Relaxed structures from a DFT study of AlCl adsorbed on Rh(100)

They can include metastable forms and reference structures, such as a clean host or a free molecule. Learned potentials proposed many of the starting structures, and made any amorphous part.

A slab (AlClRh80), relaxed in rev-vdW-DF2 with the first 48 atoms held:
82
Lattice="10.7803 0 0 0 10.7803 0 0 0 25" pbc="T T F"
Rh 0 0 6
Rh 2.695 0 6
Rh 5.39 0 6
Rh 8.085 0 6
Rh 0 2.695 6
Rh 2.695 2.695 6
Rh 5.39 2.695 6
Rh 8.085 2.695 6
Rh 0 5.39 6
Rh 2.695 5.39 6
Rh 5.39 5.39 6
Rh 8.085 5.39 6
Rh 0 8.085 6
Rh 2.695 8.085 6
Rh 5.39 8.085 6
Rh 8.085 8.085 6
Rh 1.347 1.347 7.906
Rh 4.043 1.347 7.906
Rh 6.738 1.347 7.906
Rh 9.433 1.347 7.906
Rh 1.347 4.043 7.906
Rh 4.043 4.043 7.906
Rh 6.738 4.043 7.906
Rh 9.433 4.043 7.906
Rh 1.347 6.738 7.906
Rh 4.043 6.738 7.906
Rh 6.738 6.738 7.906
Rh 9.433 6.738 7.906
Rh 1.347 9.433 7.906
Rh 4.043 9.433 7.906
Rh 6.738 9.433 7.906
Rh 9.433 9.433 7.906
Rh 0 0 9.811
Rh 2.695 0 9.811
Rh 5.39 0 9.811
Rh 8.085 0 9.811
Rh 0 2.695 9.811
Rh 2.695 2.695 9.811
Rh 5.39 2.695 9.811
Rh 8.085 2.695 9.811
Rh 0 5.39 9.811
Rh 2.695 5.39 9.811
Rh 5.39 5.39 9.811
Rh 8.085 5.39 9.811
Rh 0 8.085 9.811
Rh 2.695 8.085 9.811
Rh 5.39 8.085 9.811
Rh 8.085 8.085 9.811
Rh 1.34 1.34 11.725
Rh 4.043 1.346 11.738
Rh 6.745 1.34 11.725
Rh 9.433 1.351 11.737
Rh 1.346 4.043 11.738
Rh 4.043 4.043 11.741
Rh 6.739 4.043 11.738
Rh 9.433 4.043 11.74
Rh 1.34 6.745 11.725
Rh 4.043 6.739 11.738
Rh 6.745 6.745 11.725
Rh 9.433 6.735 11.737
Rh 1.351 9.433 11.737
Rh 4.043 9.433 11.74
Rh 6.734 9.433 11.737
Rh 9.433 9.433 11.73
Rh 0 0.001 13.556
Rh 2.691 -0.001 13.559
Rh 5.394 -0.001 13.559
Rh 8.085 0.001 13.556
Rh -0.001 2.691 13.559
Rh 2.689 2.689 13.573
Rh 5.397 2.689 13.573
Rh 8.086 2.691 13.559
Rh -0.001 5.394 13.559
Rh 2.688 5.397 13.573
Rh 5.397 5.397 13.573
Rh 8.086 5.394 13.559
Rh 0 8.085 13.556
Rh 2.691 8.086 13.559
Rh 5.394 8.086 13.559
Rh 8.085 8.085 13.556
Al 4.042 4.043 15.245
Cl 4.037 4.05 17.351

A slab (AlClRh80), relaxed in rev-vdW-DF2 with the first 48 atoms held:
82
Lattice="10.7803 0 0 0 10.7803 0 0 0 25" pbc="T T F"
Rh 0 0 6
Rh 2.695 0 6
Rh 5.39 0 6
Rh 8.085 0 6
Rh 0 2.695 6
Rh 2.695 2.695 6
Rh 5.39 2.695 6
Rh 8.085 2.695 6
Rh 0 5.39 6
Rh 2.695 5.39 6
Rh 5.39 5.39 6
Rh 8.085 5.39 6
Rh 0 8.085 6
Rh 2.695 8.085 6
Rh 5.39 8.085 6
Rh 8.085 8.085 6
Rh 1.347 1.347 7.906
Rh 4.043 1.347 7.906
Rh 6.738 1.347 7.906
Rh 9.433 1.347 7.906
Rh 1.347 4.043 7.906
Rh 4.043 4.043 7.906
Rh 6.738 4.043 7.906
Rh 9.433 4.043 7.906
Rh 1.347 6.738 7.906
Rh 4.043 6.738 7.906
Rh 6.738 6.738 7.906
Rh 9.433 6.738 7.906
Rh 1.347 9.433 7.906
Rh 4.043 9.433 7.906
Rh 6.738 9.433 7.906
Rh 9.433 9.433 7.906
Rh 0 0 9.811
Rh 2.695 0 9.811
Rh 5.39 0 9.811
Rh 8.085 0 9.811
Rh 0 2.695 9.811
Rh 2.695 2.695 9.811
Rh 5.39 2.695 9.811
Rh 8.085 2.695 9.811
Rh 0 5.39 9.811
Rh 2.695 5.39 9.811
Rh 5.39 5.39 9.811
Rh 8.085 5.39 9.811
Rh 0 8.085 9.811
Rh 2.695 8.085 9.811
Rh 5.39 8.085 9.811
Rh 8.085 8.085 9.811
Rh 1.348 1.344 11.737
Rh 6.738 1.349 11.738
Rh 4.035 1.355 11.725
Rh 9.44 1.355 11.725
Rh 1.347 4.043 11.731
Rh 4.046 4.042 11.737
Rh 6.738 4.043 11.74
Rh 9.43 4.043 11.737
Rh 1.347 6.741 11.737
Rh 4.035 6.73 11.725
Rh 6.737 6.736 11.738
Rh 9.44 6.731 11.726
Rh 1.348 9.433 11.74
Rh 4.041 9.433 11.738
Rh 6.738 9.433 11.741
Rh 9.434 9.433 11.738
Rh 0.001 0.004 13.559
Rh 2.695 0.004 13.56
Rh 5.384 0.006 13.573
Rh 8.093 0.007 13.574
Rh -0.001 2.695 13.557
Rh 2.695 2.695 13.556
Rh 5.386 2.696 13.56
Rh 8.089 2.696 13.559
Rh -0.001 5.391 13.557
Rh 2.696 5.391 13.557
Rh 5.386 5.389 13.559
Rh 8.089 5.389 13.559
Rh 0.001 8.081 13.559
Rh 2.694 8.081 13.559
Rh 5.383 8.078 13.574
Rh 8.091 8.079 13.574
Al 6.738 9.433 15.244
Cl 6.738 9.432 17.352
